{"compound": "(001)-oriented pyrite lithium superoxide surface", "system": "slab thickness = 4.8 Å", "method": "MACE-MPA-0 (machine-learned potential)", "surface energy per unit area [J/m2]": 0.2}
{"compound": "(110)-oriented Ge4C surface", "space_group": "C2/m", "system": "slab thickness = 14.4 Å", "method": "PET-OMat-S (machine-learned potential)", "surface energy per unit area [J/m2]": 0.8}
{"compound": "CdZnS2", "space_group": "P-4m2", "system": "(100) surface, 13.8 Å film", "method": "Stillinger-Weber (force field)", "surface energy per unit area [J/m2]": 1.0}
{"compound": "(001)-oriented HfTiN surface", "space_group": "C2/m", "system": "slab thickness = 19.4 Å", "method": "SevenNet-l3i5 (machine-learned potential)", "surface energy per unit area [J/m2]": 1.1}
{"compound": "AgBi2O3F", "space_group": "P21/m", "system": "(010) surface, 7.1 Å film", "method": "SevenNet-l3i5+D3(BJ) (machine-learned potential)", "surface energy per unit area [J/m2]": 0.6}
{"compound": "(010)-oriented Cs2Cd2SnTe4 surface", "space_group": "C2/m", "system": "slab thickness = 9.3 Å", "method": "PBEsol", "surface energy per unit area [J/m2]": 0.3}
{"compound": "K2CuNbSe4", "space_group": "Fddd", "system": "(100) surface, 7.1 Å film", "method": "r2SCAN", "remark": "doubtful: a missing or small moment may come from starting with too little spin, or none", "surface energy per unit area [J/m2]": 0.9}
{"compound": "(001)-oriented CoNiSi surface", "space_group": "Pnma", "system": "slab thickness = 14.0 Å", "method": "LDA", "remark": "doubtful: it includes the strain energy of another functional's geometry", "surface energy per unit area [J/m2]": 2.8}
{"compound": "(010)-oriented LaPd8In2 surface", "space_group": "P-1", "system": "slab thickness = 6.2 Å", "method": "HSE06", "remark": "doubtful: it includes the strain energy of another functional's geometry", "surface energy per unit area [J/m2]": 1.2}
{"compound": "(110)-oriented Sr2PdAg surface", "space_group": "Fm-3m", "system": "slab thickness = 7.9 Å", "method": "r2SCAN", "surface energy per unit area [J/m2]": 0.6}
{"compound": "(10-10)-oriented Sc2Pd4ZnIn surface", "space_group": "R-3m", "system": "slab thickness = 6.5 Å", "method": "r2SCAN+rVV10", "remark": "doubtful: it includes the strain energy of another functional's geometry", "surface energy per unit area [J/m2]": 1.7}
{"compound": "(100)-oriented Fe4CoPdNi2 surface", "space_group": "I4mm", "system": "slab thickness = 5.4 Å", "method": "r2SCAN", "surface energy per unit area [J/m2]": 2.3}
{"compound": "(001)-oriented ZrIr2Si surface", "space_group": "Cmcm", "system": "slab thickness = 3.4 Å", "method": "r2SCAN+SOC", "surface energy per unit area [J/m2]": 3.2}
{"compound": "Rh3NiGa2", "space_group": "P4/mmm", "system": "(110) surface, 6.3 Å film", "method": "PET-OMat-S (machine-learned potential)", "surface energy per unit area [J/m2]": 1.5}
{"compound": "(110)-oriented CaY3Bi4 surface", "space_group": "P2/c", "system": "slab thickness = 11.2 Å", "method": "HSE06", "remark": "doubtful: it includes the strain energy of another functional's geometry", "surface energy per unit area [J/m2]": 0.7}
{"compound": "(10-10)-oriented TaWGe surface", "space_group": "P-62m", "system": "slab thickness = 6.1 Å", "method": "HSE06", "remark": "doubtful: it includes the strain energy of another functional's geometry", "surface energy per unit area [J/m2]": 2.6}
{"compound": "(110)-oriented AuCuSi surface", "space_group": "F-43m", "system": "slab thickness = 4.0 Å", "method": "vdW-DF3-opt1", "surface energy per unit area [J/m2]": 1.1}
{"compound": "Sc2CoSi2", "space_group": "P4/mbm", "system": "(100) surface, 12.2 Å film", "method": "r2SCAN", "surface energy per unit area [J/m2]": 1.8}
{"compound": "(001)-oriented BaCuGa2 surface", "space_group": "Cmcm", "system": "slab thickness = 3.5 Å", "method": "HSE06", "remark": "doubtful: it includes the strain energy of another functional's geometry", "surface energy per unit area [J/m2]": 0.9}
{"compound": "Ba2LaRhO6", "space_group": "Fm-3m", "system": "(110) surface, 6.0 Å film", "method": "MACE-MPA-0 (machine-learned potential)", "surface energy per unit area [J/m2]": 1.0}
{"compound": "(10-11)-oriented ScTi3In3 surface", "space_group": "P63/m", "system": "slab thickness = 7.8 Å", "method": "HISS", "remark": "doubtful: it includes the strain energy of another functional's geometry", "surface energy per unit area [J/m2]": 1.5}
{"compound": "(11-20)-oriented Zr4SnC2Sb surface", "space_group": "P-6m2", "system": "slab thickness = 6.7 Å", "method": "r2SCAN", "surface energy per unit area [J/m2]": 1.8}
{"compound": "(001)-oriented ZrPtGe surface", "space_group": "Pnma", "system": "slab thickness = 15.3 Å", "method": "PBEsol", "surface energy per unit area [J/m2]": 2.3}
{"compound": "(100)-oriented gallium phosphide surface", "space_group": "P42/mnm", "system": "slab thickness = 13.3 Å", "method": "LDA", "remark": "doubtful: it includes the strain energy of another functional's geometry", "surface energy per unit area [J/m2]": 0.7, "experiment": "GaP (F-43m): surface energy = 2.6 J/m² (single crystal, (100) face, indentation bend fracture)"}